Calculated properties

Within r2SCAN+rVV10, NbAgRb2Se4 (Fddd, No. 70) is found to have a magnetic moment of 0.00 μB per atom.
Sn2AcBr7 (P21, No. 4) (gap: HSE06) was studied in the Bethe-Salpeter equation (on r2SCAN's bands, from HSE06's gap), where its photon energy of the first bright exciton (counted from HSE06's gap) equals 3.27 eV.
W2ZnLa2Ba2O12 (R-3, No. 148) was studied in DFT (r2SCAN), where its density equals 7.60 g/cm³, its energy above competing phases equals 4 meV/atom and its cohesive energy equals 6.31 eV/atom.
Within DFT (r2SCAN), HgTcTi2 (P4/mmm, No. 123) is found to have a volume of 16.6 Å³ per atom.
Pd2SmGe (Pnma, No. 62) was studied in DFT (r2SCAN), where its formation energy equals -0.93 eV per atom.
Within r2SCAN+rVV10, FeO3H3 (P63, No. 173) is found to have a density of 3.45 g/cm³, an energy above competing phases of 27 meV/atom and a cohesive energy of 4.20 eV/atom. As measured, FeO3H3 (monoclinic, P21/c) has a density of 3120 kg/m³. As measured, FeO3H3 (phase not stated) has a cohesive energy of 2639.8 kJ/mol (298 K).
FeYSi2 (Cmcm, No. 63) (spin-restricted) was studied in DFT (r2SCAN), where its volume equals 16.3 Å³ per atom.
CsSbF6 (Cmcm) was studied in DFT (PBE), where its density equals 2.20 g/cm³, its energy above competing phases equals 17 meV/atom and its cohesive energy equals 3.85 eV/atom.
Within hybrid DFT (HSE06), AlInCdTe4 (I-4, No. 82) is found to have a volume of 34.5 Å³ per atom.
Within r2SCAN+rVV10, CrV2I6 (C2/m) is found to have a density of 5.24 g/cm³, an energy above competing phases of 10 meV/atom and a cohesive energy of 3.24 eV/atom.
Within DFT (r2SCAN), AlZnPSe (Pmc21, No. 26) is found to have a calculated band gap of 2.72 eV.
Ag2In2Te3S (C2) was studied in hybrid DFT (HSE06), where its calculated least direct gap equals 1.06 eV, its density equals 5.65 g/cm³ and its energy above competing phases equals 17 meV/atom.